Computed values

Calculations on a dilute Fe solute in ordered Hf0.5Ti0.5C (space group R-3m) with r2SCAN meta-GGA yield a solution energy of Fe of 2.20 eV, a ΔH_sol(Fe) at saturation of 2.20 eV and a volume change per Fe solute atom of -3.0 Å³.
With r2SCAN meta-GGA, we obtain for a dilute Fe solute in ScZrN2 (space group P4/mmm) a solution energy of Fe of 0.79 eV, a ΔH_sol(Fe) at saturation of 0.79 eV and a volume change per Fe solute atom of -2.2 Å³.